Calculated properties

At the r2SCAN+rVV10 level, the reaction HfCp(OMe)3 → C8H13HfO3* + H* (by C-H scission; HfCp(OMe)3 = (cyclopentadienyl)trimethoxohafnium) at a full inhibitor layer of acetic acid (bound by AcOH → C2H3O2* + ½ H2; 7.6 per nm²), less one molecule per cell, on bare Ru(0001) (1.57 nm² cell) (remark: not checked against measurements) shows an apparent barrier (transition state vs. separated reactants) of 0.68 eV, a reaction barrier from the adsorbed state of 1.55 eV, a change in transition-state energy due to the inhibitor (inhibited − uninhibited, most favorable site on each) of 3.16 eV and a ΔE_rxn (separated reactants → adsorbed products) of 0.23 eV.

At the rev-vdW-DF2//r2SCAN+rVV10 level, the reaction HfCl4 → HfCl3* + Cl* at a full inhibitor layer of trimethylamine (bound by NMe3 → C3H8N* + ½ H2; 3.4 per nm²), less one molecule per cell, on pristine W(110) (in-plane cell area 1.48 nm²) (remark: not checked against measurements; the inhibitors move aside, over an unknown barrier) shows an apparent barrier (transition state vs. separated reactants) of -1.45 eV, a change in transition-state energy due to the inhibitor (inhibited − uninhibited, most favorable site on each) of 1.17 eV and a ΔE_rxn (separated reactants → adsorbed products) of -1.46 eV.

According to optB88-vdW//r2SCAN+rVV10, the reaction Ru(tmm)(CO)3 → Ru(tmm)(CO)2* + CO (Ru(tmm)(CO)3 = tricarbonyl(trimethylenemethane)ruthenium) at a full inhibitor layer of 2,2,6,6-tetramethyl-3,5-heptanedione (enol) (bound by Hthd + NH2* → C11H19O2* + NH3; 1.7 per nm²) on amorphous Si3N4 with 4.3 NH2 and 4.3 NH per nm² (1.16 nm² cell) (remark: not checked against measurements; from a constrained structure, not a true saddle; its edge-sharing tetrahedra may be unusually reactive; one patch of a glass that a learned potential made; the slab has a lower form) has an apparent barrier (transition state vs. separated reactants) of 4.53 eV, a reaction barrier from the adsorbed state of 5.21 eV and a change in transition-state energy due to the inhibitor (inhibited − uninhibited, most favorable site on each) of 3.82 eV.

According to HSE06-D3(BJ)//r2SCAN+rVV10, the reaction O-H* + MoCp2H2 → O-MoH2(C5H5)* + CpH (MoCp2H2 = bis(cyclopentadienyl)dihydridomolybdenum) at a full inhibitor layer of acetic acid (bound by AcOH + OH* → C2H3O2* + H2O; 5.4 per nm²) on amorphous Al2O3 with 7.2 OH/nm² (in-plane cell area 1.11 nm²) (remark: not checked against measurements; one patch of a glass that a learned potential made; the reference layer relaxed to a lower form; the slab has a lower form) has an apparent barrier (transition state vs. separated reactants) of 3.85 eV, a reaction barrier from the adsorbed state of 4.50 eV, a change in transition-state energy due to the inhibitor (inhibited − uninhibited, most favorable site on each) of 3.20 eV, a ΔE_rxn (separated reactants → adsorbed products) of 2.37 eV and a ΔE_rxn (separated reactants → separated products) of 3.08 eV.